At the SOGGA level, monoclinic InAg2SeS2 [Cc] (+3% biaxial strain parallel to (001)) (remark: doubtful: the average over energy may be far from the value at the Fermi level itself, and can even change the other way) shows an average DOS within approximately ±0.4 eV of the Fermi level of 0.490 states/eV per atom. According to LDA, InGa2Se4 [Pm] (on the lattice of InGa2S4) has an average DOS within approximately ±0.4 eV of the Fermi level of 0.172 states/eV per atom. According to PBEsol, orthorhombic TiNbMoCu intermetallic [Pmmm] has an average DOS within approximately ±0.4 eV of the Fermi level of 0.861 states/eV per atom. According to r2SCAN, USb2 [P4/nmm] has an average DOS within approximately ±0.4 eV of the Fermi level of 0.871 states/eV per atom and a largest on-site spin moment of 2.117 μ_B. In experiments on it, the ordered moment is 1.9 μB (ZrSiS type, for U). According to r²SCAN-L, trigonal Ni5Ag3In4 intermetallic [P3m1] has an average DOS within approximately ±0.4 eV of the Fermi level of 0.627 states/eV per atom. According to r2SCAN, tetragonal Fe2Si (diiron silicide) [P4/mmm] (spin-polarized, FM) has an average DOS within approximately ±0.4 eV of the Fermi level of 0.526 states/eV per atom, a spin polarization near EF of -36.34 % and a largest on-site spin moment of 2.803 μ_B. At the HSE06 level, CoN [Fm-3m] shows an average DOS within approximately ±0.4 eV of the Fermi level of 0.123 states/eV per atom. At the PBEsol level, Cu3P2O8 [P-1] (remark: not the ground state; doubtful: two programs disagree under PBEsol) shows an average DOS within approximately ±0.4 eV of the Fermi level of 0.233 states/eV per atom. At the LDA level, orthorhombic mercury vanadium sulfide (HgVS2) [Pmc21] (spin polarisation off) shows an average DOS within approximately ±0.4 eV of the Fermi level of 0.612 states/eV per atom. According to r2SCAN, TlSe-type InGaSe2 [I4/mcm] (started as I4cm) has an average DOS within approximately ±0.4 eV of the Fermi level of 0.123 states/eV per atom and a total energy with respect to the I4/mcm structure of -46.94 meV atom⁻¹. At the PBEsol level, Pd3Pt3Ge8 [P2/m] shows an average DOS within approximately ±0.4 eV of the Fermi level of 0.352 states/eV per atom. At the TM level, CrWN2 [Cm] (-1.5% biaxial strain in the (001) plane) shows an average DOS within approximately ±0.4 eV of the Fermi level of 0.423 states/eV per atom and a largest on-site spin moment of 2.272 μ_B. According to PBEsol, monoclinic barium silver iridium fluoride (BaAg2IrF8) [P2/m] (+4.5% biaxial strain parallel to (100)) has an average DOS within approximately ±0.4 eV of the Fermi level of 0.426 states/eV per atom, a spin polarization near EF of -49.74 %, a largest on-site spin moment of 0.450 μ_B, an E_strained − E_unstrained of 14.80 meV atom⁻¹ and an average in-plane stress (σxx + σyy)/2 (tensile > 0) of 3.327 GPa. According to HSE06, orthorhombic MnFe3 intermetallic [Pmma] has an average DOS within approximately ±0.4 eV of the Fermi level of 0.417 states/eV per atom, a spin polarization near EF of -52.11 % and a largest on-site spin moment of 3.578 μ_B. At the SOGGA level, hexagonal titanium chromium germanide (TiCr6Ge6) [P6/mmm] shows an average DOS within approximately ±0.4 eV of the Fermi level of 0.886 states/eV per atom. According to BLYP, tetragonal Ti4RuFe3 intermetallic [I4/mmm] (-2.25% biaxial strain parallel to (001)) has an average DOS within approximately ±0.4 eV of the Fermi level of 0.509 states/eV per atom. At the r2SCAN level, tetragonal lead ruthenium iron oxide (Pb3RuFe2O9) [P4/mmm] shows an average DOS within approximately ±0.4 eV of the Fermi level of 0.257 states/eV per atom, a spin polarization near EF of 20.55 % and a largest on-site spin moment of 3.624 μ_B. At the PBEsol level, monoclinic CrAsS2 [C2/m] (in the unit cell of CrSbS2) (remark: doubtful: it relaxed to a cell whose proportions differ from the given one's by over 8%) shows an average DOS within approximately ±0.4 eV of the Fermi level of 0.533 states/eV per atom and a largest on-site spin moment of 2.638 μ_B. At the LDA level, triclinic tin gold hydride (SnAu2H8) [P-1] (remark: doubtful: the average over energy may be far from the value at the Fermi level itself, and can even change the other way) shows an average DOS within approximately ±0.4 eV of the Fermi level of 0.052 states/eV per atom. According to optPBE-vdW, Ni5Ge [Cmme] (no spin) has an average DOS within approximately ±0.4 eV of the Fermi level of 1.416 states/eV per atom. According to r2SCAN, rhombohedral Cd7SSe4Te2 [R-3m] has an average DOS within approximately ±0.4 eV of the Fermi level of 0.169 states/eV per atom. At the HISS level, tetragonal NpSn3 intermetallic [P4/mmm] shows an average DOS within approximately ±0.4 eV of the Fermi level of 0.383 states/eV per atom and a largest on-site spin moment of 3.844 μ_B. When NpSn3 (AuCu3 type, Pm-3m) is measured, the ordered moment is 0.3 μB (for Np, Mössbauer resonance). At the PBEsol level, tetragonal UGa3 intermetallic [P4/mmm] (remark: not the ground state) shows an average DOS within approximately ±0.4 eV of the Fermi level of 1.616 states/eV per atom, a max. Γ phonon freq. (computed cell) of 190.6 cm^-1 and a largest on-site spin moment of 1.508 μ_B. Experimentally, UGa3 (AuCu3 type, Pm-3m) has an ordered moment of 0.8 μB (for U, neutron diffraction or Mössbauer). At the SCAN level, monoclinic Ni2Pd2TiHf2Sb4 [Pm] shows an average DOS within approximately ±0.4 eV of the Fermi level of 0.374 states/eV per atom. At the WC level, trigonal chromium cobalt antimonide (CrCo3Sb4) [P-3m1] (moments aligned ↑↑↓) shows an average DOS within approximately ±0.4 eV of the Fermi level of 0.733 states/eV per atom, a spin polarization near EF of 0.20 %, a largest on-site spin moment of 2.695 μ_B and a ΔE relative to the FM-initialised state of 114.2 meV per Cr atom. At the vdW-DF-cx level, rhombohedral platinum palladium selenide (Pt3PdSe8) [R-3m] (shear strain of +5.4% between the [11-20] and [0001] directions) shows an average DOS within approximately ±0.4 eV of the Fermi level of 0.171 states/eV per atom. At the SCAN+rVV10 level, orthorhombic VO2 (vanadium(IV) oxide) [Pbcn] shows an average DOS within approximately ±0.4 eV of the Fermi level of 0.299 states/eV per atom, a spin polarization near EF of 99.94 % and a largest on-site spin moment of 1.131 μ_B. According to PBEsol, cubic PuTl3 intermetallic [Pm-3m] (+1.5% biaxial strain parallel to (111)) has an average DOS within approximately ±0.4 eV of the Fermi level of 1.821 states/eV per atom, a largest on-site spin moment of 5.375 μ_B, an E_strained − E_unstrained of 4.050 meV atom⁻¹ and an average in-plane stress (σxx + σyy)/2 (tensile > 0) of 1.596 GPa. At the SOGGA level, orthorhombic vanadium carbide (V5C6) [Cmmm] shows an average DOS within approximately ±0.4 eV of the Fermi level of 0.565 states/eV per atom. At the BEEF-vdW level, Ba6Sr5CaMg4 [C2/m] shows an average DOS within approximately ±0.4 eV of the Fermi level of 1.296 states/eV per atom. According to AM05, orthorhombic vanadium cadmium oxide (V4CdO10) [Amm2] has an average DOS within approximately ±0.4 eV of the Fermi level of 0.260 states/eV per atom, a spin polarization near EF of 75.03 % and a largest on-site spin moment of 0.767 μ_B. According to HSE12s, Co3Au3Sn2 [Pm] (-1% uniaxial strain along [010]) has an average DOS within approximately ±0.4 eV of the Fermi level of 0.248 states/eV per atom and a largest on-site spin moment of 1.998 μ_B.